Task: estimate the r²SCAN+U result for Ca5Mn4O9 (#8).
Answer: hole mass (along b) 6.9 m_e, hole mass (along c) 19 m_e and hole mass (normal to the bc plane) 29 m_e